First-principles data

At the PBE level, the (10-10) hexagonal Zr-Re compound ZrRe2 surface in #194 (4.6 Å film) shows a mean distance to the nearest neighbour of 2.652 Å, a distance between the film's outermost nuclei of 2.907 Å and a shortest distance between two atoms of 2.384 Å. According to PBEsol, the (010) surface of PdNiGeSi in Pmc21 (17.8 Å film) has a mean distance to the nearest neighbour of 2.349 Å, a distance between the film's outermost nuclei of 16.53 Å and a shortest distance between two atoms of 2.284 Å. At the PBE level, the (010) orthorhombic tantala surface in #59 (13.1 Å film) shows a mean distance to the nearest neighbour of 1.927 Å, a distance between the film's outermost nuclei of 11.08 Å and a shortest distance between two atoms of 1.885 Å. According to PBE+D3(BJ), a sheet of VSe2 in P-3m1 (2 layers) (remark: not the ground state) has a mean distance to the nearest neighbour of 2.469 Å, a height between the outermost atoms of 9.170 Å and a mean spacing of the layers of 5.999 Å. According to PBE, the (010) monoclinic Al3BP4 surface in #8 (9.3 Å film) has a mean distance to the nearest neighbour of 2.163 Å, a distance between the film's outermost nuclei of 8.264 Å and a shortest distance between two atoms of 1.929 Å. At the PBEsol level, the (11-20) trigonal ordered Cd0.5Hg0.5S0.5Te0.5 surface in #156 (4.4 Å film) shows a mean distance to the nearest neighbour of 2.525 Å, a distance between the film's outermost nuclei of 3.095 Å and a shortest distance between two atoms of 2.440 Å. According to LDA, the (110) surface of Co2Al5 in C2/m (10.4 Å film) has a mean distance to the nearest neighbour of 2.383 Å, a distance between the film's outermost nuclei of 9.307 Å and a shortest distance between two atoms of 2.270 Å. At the r²SCAN level, the (0001) surface of Cu3Sn in P63/mmc (4.2 Å film) shows a mean distance to the nearest neighbour of 2.574 Å, a distance between the film's outermost nuclei of 2.510 Å and a shortest distance between two atoms of 2.507 Å. According to PBE, the (110) CsCl-type ScAg surface (14.6 Å film) has a mean distance to the nearest neighbour of 2.915 Å, a distance between the film's outermost nuclei of 12.10 Å and a shortest distance between two atoms of 2.871 Å. According to PBE, the (11-20) θ-tantalum mononitride surface (10.3 Å film) has a mean distance to the nearest neighbour of 2.172 Å, a distance between the film's outermost nuclei of 8.672 Å and a shortest distance between two atoms of 2.063 Å. According to PBE+D3(BJ), an isolated sheet of monoclinic In6Te3Se2S in #8 (1 layer) has a mean distance to the nearest neighbour of 2.717 Å, a height between the outermost atoms of 12.85 Å, a lattice constant a of 4.200 Å and a lattice constant b of 11.59 Å. According to PBEsol, the (11-20) trigonal magnesium tin nitride surface in #156 (5.1 Å film) has a mean distance to the nearest neighbour of 2.006 Å, a distance between the film's outermost nuclei of 3.489 Å and a shortest distance between two atoms of 1.953 Å. At the PBEsol level, the (0001) C40 vanadium disilicide surface (6.3 Å film) shows a mean distance to the nearest neighbour of 2.474 Å, a distance between the film's outermost nuclei of 4.330 Å and a shortest distance between two atoms of 2.425 Å. According to LDA, the (010) surface plane of monoclinic magnesium zinc sulfide (MgZn2S3) in #9 (5.7 Å film) has a mean distance to the nearest neighbour of 2.265 Å, a distance between the film's outermost nuclei of 4.011 Å and a shortest distance between two atoms of 2.218 Å. At the PBE level, the (11-20) surface of Mg3ZnO4 in P3m1 (6.6 Å film) shows a mean distance to the nearest neighbour of 1.927 Å, a distance between the film's outermost nuclei of 4.944 Å and a shortest distance between two atoms of 1.882 Å. According to PBEsol, the (100) orthorhombic Si5C surface in #44 (3.5 Å film) has a mean distance to the nearest neighbour of 1.961 Å, a distance between the film's outermost nuclei of 2.693 Å and a shortest distance between two atoms of 1.794 Å. According to r²SCAN, the (110) monoclinic copper diphosphide surface in #14 (3.5 Å film) has a mean distance to the nearest neighbour of 2.226 Å, a distance between the film's outermost nuclei of 3.253 Å and a shortest distance between two atoms of 2.166 Å. According to PBE, the (010) surface of PtNiGe2 in P21/m (7.3 Å film) has a mean distance to the nearest neighbour of 2.397 Å, a distance between the film's outermost nuclei of 5.617 Å and a shortest distance between two atoms of 2.336 Å. At the PBE level, the (111) surface of L12 Pt3Mn in Pm-3m (4.5 Å film) shows a mean distance to the nearest neighbour of 2.731 Å, a distance between the film's outermost nuclei of 2.277 Å and a shortest distance between two atoms of 2.724 Å. According to PBEsol, the (0001) surface of C40 NbSi2 in P6222 (8.8 Å film) has a mean distance to the nearest neighbour of 2.562 Å, a distance between the film's outermost nuclei of 6.596 Å and a shortest distance between two atoms of 2.539 Å. At the PBE level, the (100) surface plane of tetragonal titanium oxide (Ti4O5) in #87 (13.3 Å film) shows a mean distance to the nearest neighbour of 2.013 Å, a distance between the film's outermost nuclei of 12.51 Å and a shortest distance between two atoms of 1.913 Å. According to PBE, the (0001) hcp elemental silver surface (19.1 Å film) has a mean distance to the nearest neighbour of 2.921 Å, a distance between the film's outermost nuclei of 16.67 Å and a shortest distance between two atoms of 2.919 Å. At the PBEsol level, the (11-20) surface of Si5CGe4 in R3m (3.8 Å film) shows a mean distance to the nearest neighbour of 2.194 Å, a distance between the film's outermost nuclei of 2.749 Å and a shortest distance between two atoms of 1.829 Å. According to PBE, the (110) surface of WReB in Fmmm (8.1 Å film) has a mean distance to the nearest neighbour of 2.272 Å, a distance between the film's outermost nuclei of 7.052 Å and a shortest distance between two atoms of 2.221 Å.